At the WC level, PdAgNiSn2 in P3m1 shows a computed energy gap of 0.00 eV.